Within r²SCAN+rVV10, Zn0.66W0.2Ge0.14O1.54 glass (remark: a learned potential made the glass) is found to have a mass density (ρ) of 5.762 g cm⁻³, an elastic modulus of 67.7 GPa, a mean number of nearest neighbours around a cation of 4.47, an average bond length of 1.924 Å and a formation energy per atom of -1.83 eV per atom.
Ge0.15Sb0.19S0.66 glass was studied in r²SCAN+D3 (remark: a learned potential made the glass), where its formation energy per atom equals -0.234 eV per atom.
Within r²SCAN+rVV10, SiAlOxNy glass (Si:Al = 91:9, O:N = 65:35) (remark: a learned potential made the glass) is found to have a mass density (ρ) of 2.690 g cm⁻³, an elastic modulus of 141 GPa, a mean number of nearest neighbours around a cation of 4.00, an average bond length of 1.687 Å and a formation energy per atom of -2.22 eV per atom.
Within r2SCAN meta-GGA, amorphous Al50Mg36Si14 oxide (remark: a learned potential made the glass) is found to have a formation energy per atom of -3.014 eV per atom.
Si0.56Zr0.23B0.21O1.895 glass was studied in r²SCAN+rVV10 (remark: a learned potential made the glass), where its mass density (ρ) equals 2.838 g cm⁻³, its elastic modulus equals 60.2 GPa, its mean number of nearest neighbours around a cation equals 4.14, its average bond length equals 1.712 Å and its formation energy per atom equals -3.01 eV per atom.
B-N-H glass (47 at.% N and 6 at.% H, balance B, 2.280 g/cm3) was studied in r2SCAN meta-GGA (remark: a learned potential made the glass), where its low-frequency dielectric constant equals 5.93.
Within r2SCAN meta-GGA, HfSiAlOxNy glass (Hf:Si:Al = 67:28:5, O:N = 50:50) (remark: a learned potential made the glass) is found to have a low-frequency dielectric constant of 17.3.
amorphous Si65H35 at 2.253 g/cm³ was studied in r²SCAN with HSE06's shift (remark: a learned potential made the glass; this method failed a lab check: refractive index), where its n at 633 nm equals 3.785.
Within r2SCAN meta-GGA, Ge0.21Te0.29Se0.5 glass (remark: a learned potential made the glass) is found to have a low-frequency dielectric constant of 11.5.
Sb–Se–S glass (40 at.% Sb, 10 at.% Se and 50 at.% S) was studied in r²SCAN with HSE06's shift (remark: a learned potential made the glass; this method failed a lab check: Tauc gap, between like materials), where its computed Tauc band gap equals 1.82 eV.
amorphous Ge44Se56 was studied in r²SCAN+rVV10 (remark: a learned potential made the glass), where its mass density (ρ) equals 4.621 g cm⁻³, its elastic modulus equals 23.4 GPa, its average CN equals 2.87, its average bond length equals 2.464 Å and its formation energy per atom equals -0.156 eV per atom.
non-crystalline Zr0.65B0.35 was studied in r2SCAN meta-GGA (remark: a learned potential made the glass), where its mass density (ρ) equals 6.127 g cm⁻³, its average CN equals 11.3, its average bond length equals 2.872 Å and its formation energy per atom equals -0.278 eV per atom.
Within r²SCAN+rVV10, Ti0.77Si0.23O2 glass (remark: a learned potential made the glass) is found to have a mass density (ρ) of 3.511 g cm⁻³, an elastic modulus of 104 GPa, a mean number of nearest neighbours around a cation of 5.14, an average bond length of 1.873 Å and a formation energy per atom of -3.19 eV per atom.
Within r2SCAN meta-GGA, non-crystalline Ni0.5W0.21B0.29 (remark: a learned potential made the glass) is found to have a mass density (ρ) of 11.43 g cm⁻³, an average CN of 11.7, an average bond length of 2.429 Å and a formation energy per atom of -0.0492 eV per atom.
Within r²SCAN+rVV10, amorphous C38Si24B20N18 at 3.048 g/cm³ (remark: a learned potential made the glass) is found to have an elastic modulus of 348 GPa, an average CN of 3.75, an average bond length of 1.697 Å, a formation energy per atom of -0.0786 eV per atom and a pressure of 7.8 GPa.
Within r²SCAN with HSE06's shift, Ge0.13Se0.56S0.31 glass (remark: a learned potential made the glass) is found to have a n at 1550 nm of 2.344.